Dy₃Ru₄Al₁₂ [P6₃/mmc], Mössbauer signal from 99Ru nuclei; DFT-r2SCAN; mean isomer shift against Ru metal: -0.25 mm/s
Ga₃HfCl₇ [Cm]; r2SCAN+rVV10; nearest neighbours (Ga–Cl): 2.41 Å; nearest neighbours (Hf–Cl): 2.41 Å
MgPd₂Au₃ [P1̄]; DFT-r2SCAN; states at Fermi level with spin-orbit coupling: 0.32 per eV per atom
Y₂Pd₂Si [C2/c]; DFT-r2SCAN; mean Bader charge (Y): 1.66 e; mean Bader charge (Pd): -1.21 e; mean Bader charge (Si): -0.90 e